Simulation summary

With HSE, we obtain for the (11-20) face of InSc2Se (space group R-3m) (3.6 Å thick) a workfunction of 3.51 eV.
With r²SCAN+SOC, we obtain for substitutional Ge on the Bi site in Sc4C2Bi (space group R-3m) (sublattice concentration 1/4) an electronic DOS in a window of about ±0.4 eV centered on the Fermi energy of 0.520 states/eV per atom.
Calculations on the (100) face of ZnAu2MgBa (space group I-4m2) (6.5 Å thick) with r²SCAN+SOC (remark: doubtful: it includes the strain energy of another functional's geometry) yield an E_surf of 0.80 J/m^2.
With HSE, we obtain for the (110) face of Ni3Co4Ru (space group Pmm2) (4.1 Å thick) (remark: doubtful) a workfunction of 4.59 eV.
With HISS, we obtain for a freestanding sheet of CoO8Cl2 (space group R-3) (2-layer stack) a net magnetic moment μ of 0.27 μB/atom.
Calculations on substitutional Pb on the Sc site in orthorhombic perovskite scandium aluminate (sublattice concentration 1/8) with r²SCAN yield a calculated widest DOS gap near the Fermi level EF of 2.633 eV and a calculated E_LUMO − E_HOMO of 0.346 eV.
With r²SCAN+rVV10, we obtain for substitutional Fe on the Pt site in 1T-platinum(IV) sulfide (doped with 16.7% iron) (remark: doubtful: the moment doesn't fit the electron count, so bands are partly filled on this k-mesh) a calculated widest DOS gap near the Fermi level EF of 0.321 eV and a calculated E_LUMO − E_HOMO of 0.000 eV. In experiments on undoped PtS2 (P-3m1), the band gap is 0.95 eV (layer-type structure).
With TPSS, we obtain for SnKCsF6 (space group P3m1) a formation energy of -2.74 eV per atom.
Calculations on HfTa2Nb3N6 (space group P-6m2) with r²SCAN+D3(BJ) yield an electronic DOS in a window of about ±0.4 eV centered on the Fermi energy of 0.210 states/eV per atom.
With HSE, we obtain for aluminum monoxycarbide (Al2CO) (space group I-42d) a calculated widest DOS gap near the Fermi level EF of 2.849 eV and a calculated E_LUMO − E_HOMO of 2.849 eV.
With rev-vdW-DF2, we obtain for substitutional Rh on the Al site in tetracalcium trialuminate (Ca4Al6O13) (space group I-43m) (sublattice concentration 1/12) (remark: doubtful: it includes the strain energy of another functional's geometry) an energy of substitution of 8.55 eV.
Calculations on AlInTe3 (space group P21/c) with HSE03 yield a calculated band gap Eg of 1.26 eV.
With r²SCAN, we obtain for a neutral missing Se atom (site 4 of 6) in ordered Mg0.375Cd0.625Se (space group Pm) (32-atom cell, μi = μi(pure element)) a formation energy E_f of 3.47 eV.
Calculations on substitutional Sn on the Si site in WHfSi (space group Pnma) (sublattice concentration 1/8) with r²SCAN yield an energy of substitution of 2.31 eV.
Calculations on substitutional Al on the Zn site (site 2 of 3) in Zn5Mg2Te7 (space group Imm2) (sublattice concentration 1/10) with GGA-PBEsol (remark: doubtful) yield an energy of substitution of 1.16 eV.
With PET-OMAD-S (machine-learned potential), we obtain for MoTiSi (space group Pnma) a minimum optical phonon frequency ω_min at the Γ point (imaginary modes negative) of 137.9 cm⁻¹.